Q: What does r²SCAN give for InSc$_{5}$Ge$_{2}$ in #140?
A: The 4s orbital population per Ge atom (occupied states) is 1.4, the Ge 4s-band center vs. E$_{F}$ (occupied states) is -8.77 eV, the 4p orbital population per Ge atom (occupied states) is 3.3 and the Ge 4p-band center vs. E$_{F}$ (occupied states) is -2.57 eV.

Task: estimate the r²SCAN result for Cu$_{2}$Mg$_{4}$Y in #136.
Answer: 4d orbital population per Y atom (occupied states) 2.5, Y 4d-band center vs. E$_{F}$ (occupied states) -1.63 eV, 3d orbital population per Cu atom (occupied states) 9.8 and Cu 3d-band center vs. E$_{F}$ (occupied states) -3.17 eV

Q: What does r²SCAN give for α-bismuth tetratitanate?
A: The 6s orbital population per Bi atom (occupied states) is 1.7, the centre of gravity of the occupied Bi 6s states with respect to the top of the valence band is -8.13 eV, the 6p orbital population per Bi atom (occupied states) is 1.3, the centre of gravity of the occupied Bi 6p states with respect to the top of the valence band is -3.38 eV, the 3d orbital population per Ti atom (occupied states) is 1.9 and the centre of gravity of the occupied Ti 3d states with respect to the top of the valence band is -3.42 eV.

Q: What does r²SCAN give for SnGaCa$_{2}$ in #11?
A: The 4s orbital population per Ga atom (occupied states) is 1.5, the Ga 4s-band center vs. E$_{F}$ (occupied states) is -5.78 eV, the 4p orbital population per Ga atom (occupied states) is 2.9, the Ga 4p-band center vs. E$_{F}$ (occupied states) is -1.59 eV, the 5s orbital population per Sn atom (occupied states) is 1.5 and the Sn 5s-band center vs. E$_{F}$ (occupied states) is -7.17 eV.

Task: estimate the r²SCAN+rVV10 result for Cs$_{5}$Br$_{4}$F in #79.
Answer: 5p orbital population per Cs atom (occupied states) 6.0, centre of gravity of the occupied Cs 5p states with respect to the top of the valence band -6.35 eV, 4p orbital population per Br atom (occupied states) 5.8, centre of gravity of the occupied Br 4p states with respect to the top of the valence band -0.34 eV, 2p orbital population per F atom (occupied states) 5.9 and centre of gravity of the occupied F 2p states with respect to the top of the valence band -1.09 eV

Q: What does r²SCAN+rVV10 give for BaTe3S6 in Cmc21?
A: The 5p orbital population per Ba atom (occupied states) is 6.0, the centre of gravity of the occupied Ba 5p states with respect to the top of the valence band is -12.95 eV, the 5s orbital population per Te atom (occupied states) is 1.9, the centre of gravity of the occupied Te 5s states with respect to the top of the valence band is -11.78 eV, the 5p orbital population per Te atom (occupied states) is 3.3 and the 3p orbital population per S atom (occupied states) is 4.7.

Task: estimate the r²SCAN+rVV10 result for NiTa$_{2}$S$_{6}$ in #12.
Answer: 3d orbital population per Ni atom (occupied states) 8.7, Ni 3d-band center vs. E$_{F}$ (occupied states) -2.16 eV, 5d orbital population per Ta atom (occupied states) 3.6, 3p orbital population per S atom (occupied states) 4.4 and S 3p-band center vs. E$_{F}$ (occupied states) -3.51 eV

Task: estimate the r²SCAN result for Ga$_{12}$PtY$_{4}$ in #229.
Answer: 4d orbital population per Y atom (occupied states) 2.3, Y 4d-band center vs. E$_{F}$ (occupied states) -2.78 eV, 5d orbital population per Pt atom (occupied states) 8.9, Pt 5d-band center vs. E$_{F}$ (occupied states) -4.09 eV, 4s orbital population per Ga atom (occupied states) 1.1 and Ga 4s-band center vs. E$_{F}$ (occupied states) -6.50 eV

Q: What does r²SCAN give for Ba$_{3}$Si$_{4}$ in #136?
A: The 5p orbital population per Ba atom (occupied states) is 6.0, the centre of gravity of the occupied Ba 5p states with respect to the top of the valence band is -13.80 eV, the 3p orbital population per Si atom (occupied states) is 3.4 and the centre of gravity of the occupied Si 3p states with respect to the top of the valence band is -2.38 eV.

Q: What does r²SCAN+rVV10 give for Pd$_{3}$Ta$_{3}$Te$_{14}$ in #11?
A: The 5p orbital population per Te atom (occupied states) is 4.1 and the Te 5p-band center vs. E$_{F}$ (occupied states) is -3.23 eV.

Q: What does r²SCAN give for Sn$_{4}$Cu$_{3}$SrO$_{12}$ in #204?
A: The 3d orbital population per Cu atom (occupied states) is 9.2, the centre of gravity of the occupied Cu 3d states with respect to the top of the valence band is -2.00 eV, the 5s orbital population per Sn atom (occupied states) is 0.6, the centre of gravity of the occupied Sn 5s states with respect to the top of the valence band is -7.35 eV, the 5p orbital population per Sn atom (occupied states) is 0.9 and the centre of gravity of the occupied Sn 5p states with respect to the top of the valence band is -4.75 eV.

Task: estimate the r²SCAN result for Ag2ZnIn2S5 in Cm.
Answer: 4d orbital population per Ag atom (occupied states) 9.8, centre of gravity of the occupied Ag 4d states with respect to the top of the valence band -3.19 eV, 3d orbital population per Zn atom (occupied states) 10, centre of gravity of the occupied Zn 3d states with respect to the top of the valence band -7.01 eV, 5s orbital population per In atom (occupied states) 0.9 and centre of gravity of the occupied In 5s states with respect to the top of the valence band -7.14 eV

Q: What does r²SCAN give for Fe$_{4}$TaSc in #216?
A: The 3d orbital population per Sc atom (occupied states) is 2.0, the Sc 3d-band center vs. E$_{F}$ (occupied states) is -2.14 eV, the 5d orbital population per Ta atom (occupied states) is 4.0, the Ta 5d-band center vs. E$_{F}$ (occupied states) is -2.47 eV, the 3d orbital population per Fe atom (occupied states) is 6.8 and the Fe 3d-band center vs. E$_{F}$ (occupied states) is -2.56 eV.

Q: What does r²SCAN give for VBa$_{2}$N$_{3}$ in #64?
A: The 5p orbital population per Ba atom (occupied states) is 5.9, the centre of gravity of the occupied Ba 5p states with respect to the top of the valence band is -12.09 eV, the 3d orbital population per V atom (occupied states) is 3.3, the centre of gravity of the occupied V 3d states with respect to the top of the valence band is -2.60 eV, the 2p orbital population per N atom (occupied states) is 4.4 and the centre of gravity of the occupied N 2p states with respect to the top of the valence band is -1.82 eV.

Task: estimate the r²SCAN result for RhMn$_{3}$ in #139.
Answer: 3d orbital population per Mn atom (occupied states) 5.5, Mn 3d-band center vs. E$_{F}$ (occupied states) -3.39 eV, 4d orbital population per Rh atom (occupied states) 8.5 and Rh 4d-band center vs. E$_{F}$ (occupied states) -2.86 eV

Task: estimate the r²SCAN result for Bi$_{2}$Pd$_{4}$Zr$_{3}$Sb$_{2}$ in #121.
Answer: 4d orbital population per Zr atom (occupied states) 2.9, centre of gravity of the occupied Zr 4d states with respect to the top of the valence band -2.26 eV, 4d orbital population per Pd atom (occupied states) 9.2, centre of gravity of the occupied Pd 4d states with respect to the top of the valence band -3.66 eV, 6s orbital population per Bi atom (occupied states) 1.7 and centre of gravity of the occupied Bi 6s states with respect to the top of the valence band -11.32 eV